amorphous multicomponent oxide with In, Ga and Zn cations in a mole ratio of 4:2:3, In atom (with a share of the trapped electrons; neighbours O at 2.09, 2.20, 2.20 and 2.33 Å; nearest metal In at 2.75 Å; 2.15 Å from the defect) at an O vacancy holding one H (charge -1; as H on metal; the missing O was bonded to 3 In; nearest metals In at 1.7 Å, In at 2.1 Å, In at 2.3 Å, Ga at 3.0 Å and Zn at 3.1 Å) by r2SCAN (remark: a learned potential made the glass; it may ionize in a larger cell; metals trap two of the electrons, and in HSE06 such forms are almost never as stable as charge +1) -> gain ΔNs in sphere-integrated s-state occupation, referenced to the same atom in the defect-free system 0.13
non-crystalline InGaZnO₄, Ga atom (with a share of the trapped electrons; neighbours O at 1.89, 1.90 and 1.95 Å; nearest metal Zn at 2.50 Å; 1.47 Å from the defect) at an O vacancy (charge 0; the missing O was bonded to 1 Ga and 2 Zn; nearest metals Ga at 1.5 Å, Zn at 1.5 Å, Zn at 2.2 Å, Ga at 3.2 Å and Ga at 3.6 Å) by r2SCAN (remark: a learned potential made the glass) -> gain ΔNs in sphere-integrated s-state occupation, referenced to the same atom in the defect-free system 0.10
amorphous multicomponent oxide with In, Ga and Zn cations in a mole ratio of 1:1:2, In atom (with a share of the trapped electrons; neighbours O at 2.16, 2.19 and 2.20 Å; nearest metal Zn at 2.75 Å; 3.31 Å from the defect) at interstitial H (charge -1; as a hydroxyl; nearest metals Zn at 2.4 Å, Zn at 2.5 Å, Zn at 2.6 Å, In at 2.8 Å and Zn at 3.1 Å) by r2SCAN (remark: a learned potential made the glass; it may ionize in a larger cell; metals trap two of the electrons, and in HSE06 such forms are almost never as stable as charge +1) -> gain ΔNs in sphere-integrated s-state occupation, referenced to the same atom in the defect-free system 0.23
non-crystalline In₂O₃, In atom (with a share of the trapped electrons; neighbours O at 2.06, 2.07, 2.19 and 2.23 Å; nearest metal In at 2.99 Å; 3.21 Å from the defect) at interstitial H (charge -1; as a hydroxyl; nearest metals In at 2.6 Å, In at 2.7 Å, In at 2.7 Å, In at 3.2 Å and In at 3.2 Å) by r2SCAN (remark: a learned potential made the glass; it may ionize in a larger cell; metals trap two of the electrons, and in HSE06 such forms are almost never as stable as charge +1; includes a lasting rearrangement of the glass) -> gain ΔNs in sphere-integrated s-state occupation, referenced to the same atom in the defect-free system 0.07
amorphous multicomponent oxide with In, Ga and Zn cations in a mole ratio of 10:1:1, In atom (with a share of the trapped electrons; neighbours O at 2.12, 2.16, 2.18, 2.25 and 2.48 Å; nearest metal In at 2.74 Å; 5.03 Å from the defect) at interstitial H (charge -1; as a hydroxyl; nearest metals In at 2.6 Å, Zn at 2.6 Å, In at 2.7 Å, In at 2.8 Å and Zn at 2.9 Å) by r2SCAN (remark: a learned potential made the glass; it may ionize in a larger cell; metals trap two of the electrons, and in HSE06 such forms are almost never as stable as charge +1) -> gain ΔNs in sphere-integrated s-state occupation, referenced to the same atom in the defect-free system 0.11
a-InZnO (In:Zn = 2:1), In atom (with a share of the trapped electrons; neighbours O at 2.05, 2.18, 2.19 and 2.30 Å; nearest metal In at 2.83 Å; 2.03 Å from the defect) at an O vacancy (charge 0; the missing O was bonded to 3 In; nearest metals In at 1.6 Å, In at 2.0 Å, In at 2.3 Å, In at 3.6 Å and In at 3.6 Å) by r2SCAN (remark: a learned potential made the glass; it may ionize in a larger cell) -> gain ΔNs in sphere-integrated s-state occupation, referenced to the same atom in the defect-free system 0.08
amorphous multicomponent oxide with In, Ga and Zn cations in a mole ratio of 2:1:2, In atom (with a share of the trapped electrons; neighbours O at 2.16, 2.24, 2.24, 2.29 and 2.43 Å; nearest metal Zn at 2.66 Å; 2.57 Å from the defect) at interstitial H (charge -1; as a hydroxyl; nearest metals Zn at 2.5 Å, In at 2.6 Å, Ga at 2.6 Å, Zn at 2.6 Å and Zn at 2.7 Å) by r2SCAN (remark: a learned potential made the glass; it may ionize in a larger cell; metals trap two of the electrons, and in HSE06 such forms are almost never as stable as charge +1) -> gain ΔNs in sphere-integrated s-state occupation, referenced to the same atom in the defect-free system 0.15
amorphous multicomponent oxide with In, Ga and Zn cations in a mole ratio of 1:1:4, In atom (with a share of the trapped electrons; neighbours O at 2.10, 2.33 and 2.34 Å; nearest metal Zn at 3.21 Å; 2.38 Å from the defect) at interstitial H (charge -1; as a hydroxyl; nearest metals In at 2.4 Å, Zn at 2.5 Å, In at 2.6 Å, Zn at 2.6 Å and Ga at 3.5 Å) by r2SCAN (remark: a learned potential made the glass; it may ionize in a larger cell; metals trap two of the electrons, and in HSE06 such forms are almost never as stable as charge +1) -> gain ΔNs in sphere-integrated s-state occupation, referenced to the same atom in the defect-free system 0.35
amorphous multicomponent oxide with In, Ga and Zn cations in a mole ratio of 5:1:3, In atom (with a share of the trapped electrons; neighbours O at 2.08, 2.10 and 2.20 Å; nearest metal Zn at 2.64 Å; 3.13 Å from the defect) at interstitial H (charge -1; as a hydroxyl; nearest metals Ga at 2.4 Å, Ga at 2.5 Å, In at 2.6 Å, Zn at 3.0 Å and In at 3.1 Å) by r2SCAN (remark: a learned potential made the glass; it may ionize in a larger cell; metals trap two of the electrons, and in HSE06 such forms are almost never as stable as charge +1; includes a lasting rearrangement of the glass) -> gain ΔNs in sphere-integrated s-state occupation, referenced to the same atom in the defect-free system 0.14
amorphous In-Ga-Zn oxide (In:Ga:Zn = 2:1:1), Ga atom (with a share of the trapped electrons; neighbours O at 1.88, 1.92 and 1.99 Å; nearest metal Zn at 2.55 Å; 1.58 Å from the defect) at an O vacancy holding one H (charge -1; as H on metal; the missing O was bonded to 1 Ga and 2 Zn; nearest metals Zn at 1.6 Å, Ga at 1.6 Å, Zn at 2.2 Å, Zn at 2.6 Å and In at 3.3 Å) by r2SCAN (remark: a learned potential made the glass; the structure isn't a minimum in HSE06; it may ionize in a larger cell; metals trap two of the electrons, and in HSE06 such forms are almost never as stable as charge +1) -> gain ΔNs in sphere-integrated s-state occupation, referenced to the same atom in the defect-free system 0.13
amorphous In-Zn oxide (In:Zn = 1:1), Zn atom (with a share of the trapped electrons; neighbours O at 2.00, 2.03 and 2.24 Å; nearest metal Zn at 2.64 Å; 1.71 Å from the defect) at an O vacancy (charge 0; the missing O was bonded to 1 In and 3 Zn; nearest metals Zn at 1.5 Å, Zn at 1.7 Å, Zn at 1.7 Å, Zn at 2.7 Å and In at 3.0 Å) by r2SCAN (remark: a learned potential made the glass; it may ionize in a larger cell; includes a lasting rearrangement of the glass) -> gain ΔNs in sphere-integrated s-state occupation, referenced to the same atom in the defect-free system 0.06
amorphous Ga2O3, Ga atom (with a share of the trapped electrons; neighbours O at 1.87, 2.00, 2.02 and 2.16 Å; nearest metal Ga at 2.40 Å; 3.44 Å from the defect) at interstitial H (charge -1; as a hydroxyl; nearest metals Ga at 2.5 Å, Ga at 2.5 Å, Ga at 2.6 Å, Ga at 2.7 Å and Ga at 2.7 Å) by r2SCAN (remark: a learned potential made the glass; metals trap two of the electrons, and in HSE06 such forms are almost never as stable as charge +1; includes a lasting rearrangement of the glass) -> gain ΔNs in sphere-integrated s-state occupation, referenced to the same atom in the defect-free system 0.11
amorphous multicomponent oxide with In, Ga and Zn cations in a mole ratio of 1:2:1, In atom (with a share of the trapped electrons; neighbours O at 2.07, 2.15 and 2.27 Å; nearest metal Ga at 2.70 Å; 2.58 Å from the defect) at interstitial H (charge -1; as a hydroxyl; nearest metals In at 2.6 Å, Ga at 2.6 Å, In at 2.6 Å, Ga at 2.9 Å and Ga at 3.3 Å) by r2SCAN (remark: a learned potential made the glass; metals trap two of the electrons, and in HSE06 such forms are almost never as stable as charge +1; includes a lasting rearrangement of the glass) -> gain ΔNs in sphere-integrated s-state occupation, referenced to the same atom in the defect-free system 0.17